Calculated properties

Mg₅CdO₆ (C2/m), (131) facet | r²SCAN | specific surface energy 0.96 J/m2
ZrNb₂Tc (Immm), (103) facet | r²SCAN | specific surface energy 2.54 J/m2
kravtsovite (PdAg₂S), (310) facet | RPBE (remark: perhaps lowered by a distortion) | specific surface energy 0.36 J/m2
Gd₈Al₇SiO₂₄ (P1̄), (010) facet | r²SCAN | specific surface energy 1.54 J/m2